Simulation summary

Q: What does r2SCAN give for the (010) surface of Ag2FeF6 [C2/m] (ending in Ag over 2 F)?
A: The work function is 6.23 eV.

Task: estimate the r2SCAN result for a (001) slab of tetragonal La1 Ni2 P2 [I4/mmm, no. 139] (outermost layer a half-occupied layer of La, subsurface P).
Answer: outward relaxation of surface La atoms relative to the slab center -0.36 Å

Q: What does PBE0 give for the $\mathrm{Na_{Mg}}$–$\mathrm{N_{O}}$ pair in cubic magnesia (MgO) [Fm$\bar{3}$m, no. 225]?
A: The transition level ε(+3/0) measured from the VBM is 1.18 eV, the transition level ε(0/-1) measured from the VBM is 2.00 eV and the transition level ε(-1/-2) measured from the VBM is 3.90 eV.

Task: estimate the HSE06 result for Ag2CoBr4 [I-42m].
Answer: computed E$_g$ (monolayer) 3.76 eV

Task: estimate the r2SCAN result for a (10$\bar{1}$0) slab of hexagonal H13 Li1 Mg4 Ru2 [P6$_3$/mmc, no. 194] (outermost layer a half-occupied layer of Mg$_4$H$_6$, subsurface 4 H).
Answer: outward relaxation of surface Mg atoms relative to the slab center -0.32 Å

Task: estimate the r2SCAN result for a (001) slab of orthorhombic C1 La3 S2 [Fddd, no. 70] (outermost layer a half-occupied layer of La$_2$S$_2$, subsurface S, C, 2 La, 2 La, C, S and La$_2$S$_2$).
Answer: outward relaxation of surface La atoms relative to the slab center -0.36 Å and outward relaxation of surface S atoms relative to the slab center -0.09 Å

Q: What does r2SCAN+rVV10 with HSE06 band edges give for a $\mathrm{V_{Hg}}$ center in monoclinic Ag2 Ge1 Hg1 S2 Te2 [C2, no. 5] (optimal growth conditions for forming the defect)?
A: The formation energy in the 0 charge state with the Fermi level at the valence band maximum is 0.94 eV, the formation energy in the -1 charge state with the Fermi level at the valence band maximum is 1.73 eV and the formation energy in the -2 charge state with the Fermi level at the valence band maximum is 2.09 eV.

Q: What does r2SCAN+rVV10 give for a (001) slab of monoclinic Ba2 Si1 Te4 [P2$_1$/m, no. 11] (outermost layer Ba, subsurface Te, from the bulk band edges)?
A: The conduction band minimum below the vacuum level is 2.57 eV.

Task: estimate the r2SCAN result for a (0001) slab of hexagonal Cu1 Ir1 Mg3 Pd1 Y3 [P$\bar{6}$, no. 174] (outermost layer Y$_3$Cu, subsurface Mg$_3$IrPd).
Answer: work function 3.09 eV

Q: What does r2SCAN give for the (11-1) surface of SrC2-II [C2/c] (ending in Sr over C)?
A: The isotropic surface stress f (tensile positive) is 0.6 N/m.

Task: estimate the r2SCAN+rVV10 result for the (201) surface of Sn3BiAs4 [Cmmm] (ending in Sn3BiAs4 over Sn3BiAs4).
Answer: outward relaxation of surface Sn atoms relative to the slab center -0.17 Å and outward relaxation of surface Bi atoms relative to the slab center -0.04 Å

Task: estimate the r2SCAN result for a (100) slab of tetragonal In1 La2 Rh2 [P4/mbm, no. 127] (outermost layer a half-occupied layer of In, subsurface Rh).
Answer: work function 3.43 eV